Relaxed structures from a DFT study of O2 adsorbed on Si-terminated Mo3Si(110) precovered with 17.0 O per nm²

They can include metastable forms and reference structures, such as a clean host or a free molecule. Learned potentials proposed many of the starting structures, and made any amorphous part.

A slab (Mo48O25Si24), relaxed in rev-vdW-DF2 with the first 32 atoms held:
97
Lattice="11.9807 0 0 -3.9936 11.2955 0 0 0 22.5" pbc="T T F"
Si 5.99 0 6
Si 9.984 1.412 6
Si 1.997 2.824 6
Si 5.99 4.236 6
Si -1.997 5.648 6
Si 1.997 7.06 6
Si 5.99 8.472 6
Si -1.997 9.884 6
Mo 0.499 0.706 6.865
Mo 3.494 0.706 6.865
Mo -0.499 3.53 6.865
Mo 8.486 3.53 6.865
Mo 4.493 6.354 6.865
Mo 7.488 6.354 6.865
Mo 0.499 9.178 6.865
Mo 3.494 9.178 6.865
Mo 7.987 0.706 7.729
Mo 5.99 2.118 7.729
Mo 3.994 3.53 7.729
Mo 1.997 4.942 7.729
Mo 0 6.354 7.729
Mo -1.997 7.766 7.729
Mo 7.987 9.178 7.729
Mo 5.99 10.589 7.729
Mo 1.498 2.118 8.594
Mo 10.483 2.118 8.594
Mo 6.489 4.942 8.594
Mo 9.485 4.942 8.594
Mo 2.496 7.766 8.594
Mo 5.491 7.766 8.594
Mo -1.498 10.589 8.594
Mo 1.498 10.589 8.594
Si 7.952 11.273 9.346
Si 4.036 1.391 9.431
Si 8.027 2.85 9.45
Si 0.023 4.284 9.448
Si 4.014 5.593 9.439
Si -0.02 8.518 9.437
Si 7.973 7.043 9.455
Si 4.045 9.955 9.455
Mo 6.577 0.794 10.305
Mo 2.511 3.565 10.296
Mo 1.473 6.309 10.314
Mo 5.459 3.488 10.399
Mo -1.471 6.401 10.387
Mo -2.594 9.18 10.386
Mo 6.498 9.215 10.374
Mo 9.581 0.515 10.635
Mo 4.005 7.679 10.943
Mo 0.003 2.169 10.981
Mo 10.045 3.579 11.037
Mo 2.047 0.738 11.063
Mo 2.118 9.195 11.157
Mo 0.041 10.629 11.256
Mo 8.014 4.974 11.364
Mo 5.919 6.251 11.363
O -3.036 10.628 11.939
Mo 7.762 2.295 12.046
Mo 8.306 7.62 12.011
Mo -0.263 7.858 12.001
Mo 4.338 1.968 12.128
Mo 3.274 5.016 12.052
Mo 0.661 4.912 12.182
O 10.885 0.883 12.504
Si 6.389 0.24 12.767
O -0.886 9.603 12.829
O 3.35 10.175 12.91
O 9.642 3.032 12.995
O 1.453 8.548 13.032
O 4.807 0.153 13.126
O 2.518 1.295 13.062
Si 5.672 3.888 13.086
O 6.572 7.182 13.125
Si 1.35 2.45 13.174
O 7.301 3.98 13.165
O 5 5.366 13.189
O 8.85 5.892 13.153
Si -1.51 5.977 13.249
Si 2.733 7.511 13.213
Si 5.169 8.078 13.192
Mo 5.037 11.276 13.221
Mo 7.629 10.347 13.282
O 2.102 3.857 13.42
O 2.031 6.077 13.456
O 8.752 8.694 13.697
O 5.828 9.517 13.728
O 7.396 1.182 13.751
Si 10.641 2.052 13.85
O 4.886 2.745 13.913
O -0.57 4.84 13.859
O -1.018 7.423 13.964
O 0.179 2.296 14.343
O 3.953 7.795 14.298
Si -1.633 9.011 14.252
O 9.713 1.077 14.736
O -3.86 10.983 14.758
O -1.428 9.677 15.61

A slab (Mo48O25Si24), relaxed in rev-vdW-DF2 with the first 32 atoms held:
97
Lattice="11.9807 0 0 -3.9936 11.2955 0 0 0 22.5" pbc="T T F"
Si 5.99 0 6
Si 9.984 1.412 6
Si 1.997 2.824 6
Si 5.99 4.236 6
Si -1.997 5.648 6
Si 1.997 7.06 6
Si 5.99 8.472 6
Si -1.997 9.884 6
Mo 0.499 0.706 6.865
Mo 3.494 0.706 6.865
Mo -0.499 3.53 6.865
Mo 8.486 3.53 6.865
Mo 4.493 6.354 6.865
Mo 7.488 6.354 6.865
Mo 0.499 9.178 6.865
Mo 3.494 9.178 6.865
Mo 7.987 0.706 7.729
Mo 5.99 2.118 7.729
Mo 3.994 3.53 7.729
Mo 1.997 4.942 7.729
Mo 0 6.354 7.729
Mo -1.997 7.766 7.729
Mo 7.987 9.178 7.729
Mo 5.99 10.589 7.729
Mo 1.498 2.118 8.594
Mo 10.483 2.118 8.594
Mo 6.489 4.942 8.594
Mo 9.485 4.942 8.594
Mo 2.496 7.766 8.594
Mo 5.491 7.766 8.594
Mo -1.498 10.589 8.594
Mo 1.498 10.589 8.594
Si 11.934 0.002 9.392
Si 4.002 1.371 9.433
Si 0.026 4.333 9.447
Si 4.013 5.606 9.356
Si 7.996 7.046 9.425
Si 4.017 9.942 9.414
Si 7.98 2.802 9.461
Si -0.043 8.47 9.461
Mo 5.454 3.411 10.326
Mo 9.49 0.598 10.406
Mo 6.546 0.68 10.429
Mo 2.553 3.634 10.436
Mo 1.5 6.267 10.445
Mo -1.458 6.362 10.402
Mo -2.572 9.179 10.441
Mo 6.571 9.21 10.372
Mo 0.074 2.271 10.902
Mo 4.055 7.842 10.945
Mo 2 0.732 11.043
Mo 9.972 3.511 11.086
Mo 1.973 9.153 11.072
Mo 5.955 6.285 11.176
Mo 7.976 4.878 11.324
Mo 0.028 10.542 11.303
O 2.927 6.482 12.019
Mo 8.259 7.501 12.016
O -3.042 10.679 12.032
Mo 4.287 1.886 12.064
Mo 7.609 2.221 12.136
Mo -0.314 7.798 12.088
Mo 4.459 10.198 12.108
Mo 0.437 4.729 12.313
O 10.115 0.2 12.535
Mo 3.055 4.464 12.705
O 4.904 5.304 12.735
Mo 7.418 9.863 12.707
Si 10.738 1.701 12.94
Si 5.65 3.833 12.917
O -0.885 9.553 12.932
O 2.535 1.162 13.033
O 9.449 2.692 13.069
O 8.81 5.827 13.112
O 6.521 6.987 13.104
O 1.524 8.375 13.064
O 4.823 0.12 13.15
Si 1.138 2.007 13.227
O 7.236 4.035 13.166
Si 6.443 0.207 13.287
Si 5.169 7.929 13.334
Si -1.574 5.962 13.352
Si 2.47 7.144 13.545
O 1.593 3.496 13.687
O 8.634 8.597 13.689
O 4.399 3.141 13.79
O 5.792 9.372 13.81
O 3.362 10.275 13.792
O 7.005 1.584 13.942
O -0.796 4.696 13.935
O 1.759 5.782 13.999
O -1.131 7.415 14.056
O -0.134 1.448 14.162
O 3.909 7.44 14.286
Si -1.809 9.076 14.264
O -2.19 10.502 15.076
O -1.538 9.294 15.867

A slab (Mo48O25Si24), relaxed in rev-vdW-DF2 with the first 32 atoms held:
97
Lattice="11.9807 0 0 -3.9936 11.2955 0 0 0 22.5" pbc="T T F"
Si 5.99 0 6
Si 9.984 1.412 6
Si 1.997 2.824 6
Si 5.99 4.236 6
Si -1.997 5.648 6
Si 1.997 7.06 6
Si 5.99 8.472 6
Si -1.997 9.884 6
Mo 0.499 0.706 6.865
Mo 3.494 0.706 6.865
Mo -0.499 3.53 6.865
Mo 8.486 3.53 6.865
Mo 4.493 6.354 6.865
Mo 7.488 6.354 6.865
Mo 0.499 9.178 6.865
Mo 3.494 9.178 6.865
Mo 7.987 0.706 7.729
Mo 5.99 2.118 7.729
Mo 3.994 3.53 7.729
Mo 1.997 4.942 7.729
Mo 0 6.354 7.729
Mo -1.997 7.766 7.729
Mo 7.987 9.178 7.729
Mo 5.99 10.589 7.729
Mo 1.498 2.118 8.594
Mo 10.483 2.118 8.594
Mo 6.489 4.942 8.594
Mo 9.485 4.942 8.594
Mo 2.496 7.766 8.594
Mo 5.491 7.766 8.594
Mo -1.498 10.589 8.594
Mo 1.498 10.589 8.594
Si 7.973 11.257 9.324
Si 4.052 1.37 9.44
Si 7.982 2.84 9.453
Si 0.016 4.302 9.462
Si 4.008 5.61 9.453
Si 7.95 7.037 9.467
Si -0.015 8.508 9.463
Si 4.012 9.923 9.457
Mo 9.504 0.658 10.338
Mo 2.499 3.565 10.286
Mo 1.48 6.321 10.349
Mo 6.601 0.73 10.405
Mo 5.448 3.461 10.394
Mo -1.484 6.381 10.377
Mo -2.576 9.162 10.433
Mo 6.536 9.238 10.399
Mo 0.011 2.138 10.921
Mo 2.037 0.748 11.047
Mo 4.04 7.745 11.017
Mo 10.033 3.531 11.068
Mo 8.005 4.868 11.301
Mo 5.887 6.22 11.35
Mo 2.114 9.225 11.302
Mo 0.065 10.596 11.291
Mo 8.314 7.503 12.036
Mo -0.293 7.81 12.04
O -2.844 10.608 12.022
O 10.867 0.598 12.118
Mo 4.284 1.975 12.105
Mo 7.753 2.194 12.129
Mo 3.217 4.961 12.08
Mo 0.6 4.841 12.187
Mo 4.941 10.715 12.439
Mo 7.505 9.932 12.669
O -0.822 9.559 12.894
O 2.509 1.286 13.023
O 9.647 2.758 12.988
O 4.742 0.178 13.136
Si 6.359 0.313 13.071
Si 5.664 3.847 13.089
O 7.29 3.968 13.149
O 8.9 5.789 13.097
O 6.599 7.006 13.121
O 1.419 8.415 13.1
O 3.107 10.132 13.108
Si 1.218 2.303 13.177
O 4.97 5.321 13.152
Si -1.481 5.942 13.332
Si 2.741 7.428 13.269
Si 5.22 7.959 13.324
O 1.906 3.745 13.447
O 2.044 5.981 13.489
Si 10.508 1.505 13.592
O 8.671 8.615 13.698
O 5.947 9.335 13.819
O 7.125 1.444 13.924
O 4.756 2.781 13.895
O -0.573 4.765 13.902
O -1.093 7.429 13.995
O 9.548 0.378 14.184
O 0.011 1.803 14.215
Si -1.762 9.09 14.224
O 3.958 7.666 14.372
O -2.092 10.531 15.037
O -1.488 9.309 15.829

A slab (Mo48O25Si24), relaxed in rev-vdW-DF2 with the first 32 atoms held:
97
Lattice="11.9807 0 0 -3.9936 11.2955 0 0 0 22.5" pbc="T T F"
Si 5.99 0 6
Si 9.984 1.412 6
Si 1.997 2.824 6
Si 5.99 4.236 6
Si -1.997 5.648 6
Si 1.997 7.06 6
Si 5.99 8.472 6
Si -1.997 9.884 6
Mo 0.499 0.706 6.865
Mo 3.494 0.706 6.865
Mo -0.499 3.53 6.865
Mo 8.486 3.53 6.865
Mo 4.493 6.354 6.865
Mo 7.488 6.354 6.865
Mo 0.499 9.178 6.865
Mo 3.494 9.178 6.865
Mo 7.987 0.706 7.729
Mo 5.99 2.118 7.729
Mo 3.994 3.53 7.729
Mo 1.997 4.942 7.729
Mo 0 6.354 7.729
Mo -1.997 7.766 7.729
Mo 7.987 9.178 7.729
Mo 5.99 10.589 7.729
Mo 1.498 2.118 8.594
Mo 10.483 2.118 8.594
Mo 6.489 4.942 8.594
Mo 9.485 4.942 8.594
Mo 2.496 7.766 8.594
Mo 5.491 7.766 8.594
Mo -1.498 10.589 8.594
Mo 1.498 10.589 8.594
Si 3.96 5.642 9.348
Si -3.979 11.265 9.326
Si 4.011 1.41 9.416
Si 7.971 2.837 9.446
Si 8.012 7.044 9.437
Si 0.035 4.324 9.454
Si -0.006 8.505 9.492
Si 3.995 9.948 9.478
Mo 9.56 0.649 10.402
Mo 6.566 0.76 10.409
Mo 5.393 3.503 10.423
Mo 2.526 3.619 10.372
Mo 1.528 6.313 10.388
Mo -1.454 6.364 10.383
Mo 6.494 9.242 10.377
Mo -2.583 9.143 10.463
Mo 0.048 2.201 10.929
Mo 5.98 6.338 11.034
Mo 3.957 7.775 11.005
Mo 2.007 0.679 11.094
Mo 10.043 3.547 11.071
Mo 8.004 4.869 11.267
Mo 0.04 10.616 11.276
Mo 2.145 9.271 11.436
O 11.018 0.758 12.049
Mo 4.18 1.921 12.009
O 5.107 4.865 11.983
Mo 8.148 7.462 12.05
Mo -0.245 7.846 12.046
Mo 7.76 2.209 12.08
Mo 0.582 4.826 12.238
O -2.848 10.458 12.241
Mo 4.633 10.488 12.221
Mo 3.302 4.514 12.532
Mo 7.194 10.013 12.582
O 9.614 2.781 13.003
O 7.167 3.909 12.963
O -0.638 9.698 13.025
Si 6.321 0.428 13.105
O 2.417 1.224 13.082
O 8.815 5.778 13.106
O 6.433 6.81 13.066
O 4.713 0.31 13.153
Si 1.109 2.215 13.245
Si 2.708 7.234 13.209
O 1.434 8.29 13.157
Si -2.134 9.038 13.188
Si -1.567 6.012 13.286
Si 5.11 7.769 13.268
O 2.921 10.229 13.36
Si 10.429 1.462 13.519
O 4.53 3.113 13.63
O 1.753 3.637 13.646
O 1.999 5.819 13.564
O 5.682 9.254 13.633
O 8.336 8.753 13.815
O -0.627 4.902 13.929
O -1.346 7.576 13.908
O 9.457 0.283 13.959
O 6.811 1.757 13.987
Si 6.094 3.457 14.202
O -0.109 1.713 14.27
O 3.919 7.401 14.348
O 5.875 4.883 15.082
O 6.34 3.588 15.828

A slab (Mo48O25Si24), relaxed in rev-vdW-DF2 with the first 32 atoms held:
97
Lattice="11.9807 0 0 -3.9936 11.2955 0 0 0 22.5" pbc="T T F"
Si 5.99 0 6
Si 9.984 1.412 6
Si 1.997 2.824 6
Si 5.99 4.236 6
Si -1.997 5.648 6
Si 1.997 7.06 6
Si 5.99 8.472 6
Si -1.997 9.884 6
Mo 0.499 0.706 6.865
Mo 3.494 0.706 6.865
Mo -0.499 3.53 6.865
Mo 8.486 3.53 6.865
Mo 4.493 6.354 6.865
Mo 7.488 6.354 6.865
Mo 0.499 9.178 6.865
Mo 3.494 9.178 6.865
Mo 7.987 0.706 7.729
Mo 5.99 2.118 7.729
Mo 3.994 3.53 7.729
Mo 1.997 4.942 7.729
Mo 0 6.354 7.729
Mo -1.997 7.766 7.729
Mo 7.987 9.178 7.729
Mo 5.99 10.589 7.729
Mo 1.498 2.118 8.594
Mo 10.483 2.118 8.594
Mo 6.489 4.942 8.594
Mo 9.485 4.942 8.594
Mo 2.496 7.766 8.594
Mo 5.491 7.766 8.594
Mo -1.498 10.589 8.594
Mo 1.498 10.589 8.594
Si 4.013 1.409 9.446
Si 3.982 5.603 9.443
Si 8.02 7.049 9.444
Si 0.027 8.5 9.441
Si -3.969 11.246 9.356
Si 7.98 2.839 9.459
Si 0.015 4.308 9.456
Si 4.001 9.92 9.455
Mo 2.525 3.574 10.331
Mo 1.465 6.328 10.334
Mo 9.49 0.618 10.406
Mo 6.564 0.768 10.407
Mo 5.46 3.518 10.425
Mo -1.483 6.33 10.381
Mo 6.571 9.223 10.354
Mo -2.467 9.119 10.481
Mo 0.038 2.195 10.902
Mo 5.983 6.353 11.022
Mo 3.947 7.712 10.998
Mo 9.979 3.523 11.118
Mo 0.031 10.686 11.149
Mo 1.947 0.755 11.18
Mo 7.999 4.866 11.325
Mo 2.054 9.23 11.312
O 10.902 0.817 11.964
Mo 8.305 7.542 12.028
Mo -0.421 7.809 12.024
Mo 4.298 2.053 12.115
Mo 3.252 5.065 12.137
Mo 4.61 10.275 12.111
Mo 7.634 2.211 12.158
Mo 0.594 4.79 12.15
O -1.286 9.59 12.408
Mo 7.149 10.032 12.618
O -3.107 10.999 12.714
O 6.59 6.799 12.947
O 2.526 1.435 13.049
O 4.619 0.173 13.082
Si 6.251 0.288 13.07
O 9.512 2.666 13.07
O 7.156 4.015 13.121
O 8.836 5.785 13.104
O 1.195 8.482 13.089
Si 5.518 4.131 13.187
O 2.893 10.088 13.206
Si 1.169 2.375 13.266
Si -1.539 5.883 13.316
Si 2.532 7.532 13.301
O 1.878 6.049 13.386
Si 5.042 7.327 13.398
O 5.604 8.969 13.427
Si 10.469 1.421 13.516
O 1.864 3.814 13.526
O 8.436 8.793 13.709
O -0.658 4.647 13.79
O 4.766 5.484 13.783
Si -2.277 9.931 13.833
O 9.799 0.008 13.925
O 7.132 1.367 13.904
O 4.81 2.83 13.872
O -1.086 7.34 13.854
O -0.085 1.852 14.219
O 3.719 7.664 14.418
O -1.221 9.717 15.091
O -2.309 10.857 15.214

A slab (Mo48O23Si24), relaxed in rev-vdW-DF2 with the first 32 atoms held:
95
Lattice="11.9807 0 0 -3.9936 11.2955 0 0 0 22.5" pbc="T T F"
Si 5.99 0 6
Si 9.984 1.412 6
Si 1.997 2.824 6
Si 5.99 4.236 6
Si -1.997 5.648 6
Si 1.997 7.06 6
Si 5.99 8.472 6
Si -1.997 9.884 6
Mo 0.499 0.706 6.865
Mo 3.494 0.706 6.865
Mo -0.499 3.53 6.865
Mo 8.486 3.53 6.865
Mo 4.493 6.354 6.865
Mo 7.488 6.354 6.865
Mo 0.499 9.178 6.865
Mo 3.494 9.178 6.865
Mo 7.987 0.706 7.729
Mo 5.99 2.118 7.729
Mo 3.994 3.53 7.729
Mo 1.997 4.942 7.729
Mo 0 6.354 7.729
Mo -1.997 7.766 7.729
Mo 7.987 9.178 7.729
Mo 5.99 10.589 7.729
Mo 1.498 2.118 8.594
Mo 10.483 2.118 8.594
Mo 6.489 4.942 8.594
Mo 9.485 4.942 8.594
Mo 2.496 7.766 8.594
Mo 5.491 7.766 8.594
Mo -1.498 10.589 8.594
Mo 1.498 10.589 8.594
Si 11.934 0.003 9.389
Si 4.003 1.373 9.429
Si 0.025 4.333 9.446
Si 4.012 5.605 9.357
Si 7.998 7.046 9.435
Si 4.015 9.94 9.413
Si 7.979 2.802 9.459
Si -0.04 8.467 9.457
Mo 5.455 3.407 10.329
Mo 9.489 0.595 10.404
Mo 6.548 0.681 10.433
Mo 2.557 3.633 10.441
Mo 1.497 6.266 10.443
Mo -1.457 6.361 10.41
Mo -2.565 9.18 10.443
Mo 6.572 9.208 10.37
Mo 0.071 2.272 10.9
Mo 4.053 7.839 10.945
Mo 2.003 0.732 11.038
Mo 9.966 3.511 11.084
Mo 1.971 9.15 11.071
Mo 5.955 6.284 11.178
Mo 7.977 4.877 11.334
Mo 0.019 10.541 11.292
O 2.919 6.484 12.02
Mo 8.262 7.511 12.025
O -3.059 10.698 12.022
Mo 4.286 1.878 12.066
Mo 7.609 2.223 12.138
Mo -0.327 7.814 12.092
Mo 4.452 10.193 12.103
Mo 0.431 4.711 12.297
O 10.104 0.198 12.532
Mo 3.051 4.466 12.709
O 4.9 5.308 12.739
Mo 7.416 9.864 12.697
Si 10.736 1.695 12.934
Si 5.646 3.835 12.909
O -0.915 9.572 12.892
O 2.526 1.152 13.049
O 9.449 2.686 13.075
O 8.797 5.832 13.125
O 6.52 6.991 13.105
O 1.514 8.378 13.07
O 4.817 0.117 13.16
Si 1.135 2.016 13.203
O 7.231 4.033 13.175
Si 6.439 0.204 13.271
Si -1.579 5.949 13.322
Si 5.167 7.932 13.329
Si 2.464 7.147 13.543
O 1.591 3.495 13.692
O 8.644 8.632 13.693
O 4.399 3.142 13.788
O 5.791 9.374 13.81
O 3.357 10.275 13.79
O 7.003 1.577 13.938
O -0.803 4.683 13.913
O 1.758 5.784 14.003
O -0.124 1.426 14.15
O -1.106 7.381 14.064
O 3.904 7.445 14.284
Si -1.741 9.07 14.375
